Calculated properties

bilayer of GaSe-type Ga2SSe (Se-Ga-Ga-S from the bottom) on H-MoTe2 with its upper layer shifted 5/6 of the cell's long diagonal from AbA AbbA stacking, sites lettered from the bottom, anions in capitals, strained to a common lattice, AbA BccB is at 1/3 | r²SCAN+rVV10 (remark: not checked against measurements) | energy relative to AbA BccB stacking: 45.58 meV per unit cell | vertical distance between the nearest atomic planes of adjacent layers: 3.826 angstrom | electrostatic potential jump from the vacuum below to the vacuum above: -180.7 mV
parallel bilayer of GaSe-type AlS on H-MoTe2 midway between AbA BccB and AbA CaaC stacking, sites lettered from the bottom, anions in capitals, strained to a common lattice | rev-vdW-DF2 (remark: not checked against measurements; sensitive to the choice of valence shells) | energy relative to AbA BccB stacking: 18.80 meV per unit cell | vertical distance between the nearest atomic planes of adjacent layers: 3.464 angstrom
parallel bilayer of GaS on H-MoTe2 with its upper layer shifted 1/6 of the cell's long diagonal from AbA AbbA stacking, sites lettered from the bottom, anions in capitals, strained to a common lattice, AbA BccB is at 1/3 | r²SCAN+rVV10 (remark: not checked against measurements) | energy relative to AbA BccB stacking: 45.46 meV per unit cell | vertical distance between the nearest atomic planes of adjacent layers: 3.760 angstrom | electrostatic potential jump from the vacuum below to the vacuum above: 23.9 mV